Computed values

[CCSD(T) with measured sublimation enthalpies and rev-vdW-DF2's formation energy of the solid] formation of Ti5Si3(s) + 10 C6H6(g) + 3 H2(g) + 3 SiH4(g) from 5 Ti(C6H6)2(g) + 3 Si2H6(g): reaction enthalpy at 298 K = -6.50 eV
[rev-vdW-DF2] SiO2(101) (α-cristobalite, 4.9 single silanols/nm²), band of the bend of OH bonded to La (one mode per cell) at the reacting site after the step La-O-H* + HfCl4 → La-O-HfCl3* + HCl (earlier: LaCp3 binds at O-H and loses Cp as CpH, then H2O replaces the grafted group's Cp with OH, releasing CpH (twice)), cell covering 1.6 square nanometres (remark: not checked against measurements; the product may have lower forms; less sure, as it couples to atoms that were held): out-of-plane IR intensity per cell = 0.0 km/mol